## MnPdPtNi (Pmmm), at 4 GPa
DFT-LDA results
net magnetic moment μ: 1.2 μB per atom

## ordered Mo0.75W0.25S2 (Imm2)
GFN1-xTB (tight binding) results
remark: doubtful: it relaxed to a cell whose proportions differ from the given one's by over 8%; without LO-TO splitting
highest Γ-point phonon frequency: 429 cm⁻¹

## Sn2WMoS8 (Pmm2)
r2SCAN+rVV10 results
mean density of states in a window of roughly ±0.4 eV centred on E_F: 0.325 states/eV per atom

## Rb2Sn2H5Br (P4/mmm), under 3 GPa
DFT (PBE) results
atomic volume: 20 Å^3/atom

## ordered Si0.5Ge0.5 (P63/mmc)
GFN1-xTB (tight binding) results
mean density of states in a window of roughly ±0.2 eV centred on E_F: 0.463 states/eV per atom
average v_F: 6.431 10⁵ m/s
relative energy vs. the I-4m2 polymorph: -52.74 meV per atom

## layered perovskite LiLaNb2O7 (I-4m2)
DFT-LDA results
atomic volume: 13 Å^3/atom

## Rb5SeCl3 (P-62m), cell parameters taken from K5SeCl3
HSE06@PBE results
computed E_gap: 1.6 eV

## Ga2AlAs3 (P3m1), +3% (0001) biaxial strain
WC results
remark: doubtful: the gap is so narrow that the bands may be crossed or inverted
computed minimum direct band gap: 0.098 eV

## BaPbZr2O6 (Pmm2), -1.5% (100) biaxial strain
DFT (r2SCAN) results
electron effective mass: 0.73 m₀

## CdZn3Se4 (P3m1)
PET-OMAD-S (machine-learned potential) results
c44: 19.87 GPa
ν_H: 0.323
longitudinal sound speed in the polycrystalline material: 4.030 km s⁻¹
transverse acoustic velocity v_T in polycrystalline form: 2.063 km s⁻¹
Θ_D (elastic): 239.3 K

## Hf3Al3C5 (P63/mmc)
SevenNet-0 (machine-learned potential) results
atomic volume: 12 Å^3/atom

## β-germanium nitride (P63/m), relaxed from P63/m
PBE+D3(BJ) results
heat of formation: -0.1 eV/atom
measured: Ge3N4 (phase not stated): formation enthalpy -65.3 kJ/mol (298 K)

## Fe2Ni (Cmme)
optB86b-vdW results
computed E_gap: 0.0 eV

## SnGe2Se3 (P-3m1)
DFT (PBE) results
atomic volume: 24 Å^3/atom

## Bi6TeSe5 (P3m1), -1.5% (0001) biaxial strain
GFN1-xTB (tight binding) results
energy relative to the unstrained structure: 2.659 meV per atom
mean in-plane stress σ_∥ (positive = tensile): -1.024 GPa

## Ga5AlSb6 (P3m1)
optB88-vdW results
heat of formation: -0.2 eV/atom

## KSc3VP4 (P-43m), -1.2% (001) biaxial strain
DFT-LDA results
atomic volume: 26 Å^3/atom

## CoNiCu2 (Pmm2), ε_[001] = +1%, uniaxial
DFT (PBE) results
atomic volume: 12 Å^3/atom

## ordered Cd0.25Hg0.5Zn0.25S (Amm2)
PET-OMAD-S+D3(BJ) (machine-learned potential) results
atomic volume: 23 Å^3/atom

## ordered MoS0.5SeTe0.5 (P3m1), under 8 GPa
PET-OMAD-S+D3(BJ) (machine-learned potential) results
frequency of the lowest Γ-point optical mode (negative values denote imaginary frequencies): 50.34 cm⁻¹

## titanium orthosilicate (C2), +2% (010) biaxial strain
DFT (PBEsol) results
atomic volume: 16 Å^3/atom

## Ni3Cd2Ga (P4/mmm)
DFT (PBE) results
atomic volume: 14 Å^3/atom

## L21 Ni2MnGa, ε_[111] = +1.5%, uniaxial
DFT (PBEsol) results
unit-cell parameter a: 5.730 Å
density ρ: 8.545 g/cm^3
average nearest-neighbor distance ⟨d_NN⟩: 2.471 Å
minimum first-shell coordination distance d_min of Ni: 2.470 Å
maximum distance from Ni to its first-shell neighbors: 2.515 Å
mean transverse normal strain: -0.326 %
measured: Ni2MnGa (L2_1, Fm-3m): a = 5.827 Å (293 K, read from a figure, depends on cooling time, X-ray diffraction); unstrained Ni2MnGa (L21, Fm-3m): density 8.09 g/cm³ (powder, X-ray density from cell 5.835 A, X-ray diffraction)

## GeMoS3 (P21/m)
DFT-LDA results
mean density of states in a window of roughly ±0.2 eV centred on E_F: 0.163 states/eV per atom